First-principles data

* underdense amorphous InGaZnO4 of density 4.75 g/cm³, O atom (bonded to 2 Ga and 1 Zn; 3.98 Å from the defect) at interstitial H (charge -1; as H on metal; nearest metals Ga at 1.6 Å, Zn at 2.4 Å, Ga at 3.3 Å, Zn at 3.4 Å and Zn at 3.5 Å): DFT (r2SCAN) (remark: not checked against measurements; a learned potential made the glass; usually not the lowest form at this charge; without the cell's charged background, about 0.2 eV higher per unit of positive charge; with the core hole its sign may differ) O 1s binding energy shift without final-state effects, relative to the O average in the defect-free film 0.26 eV, O 1s binding energy shift in the initial-state approximation, relative to the same atom without the defect -0.04 eV